r2SCAN gives Cl solute at the Σ9(114)[1-10] STGB in bcc Mo (most favorable segregation site, 1 solute per 0.84 nm²) a d_min(Cl-Mo) at the Cl solute of 2.34 Å, a Q_Bader(Cl solute) of -0.90 e and a Voronoi polyhedral volume of the Cl solute atom of 14.6 Å^3.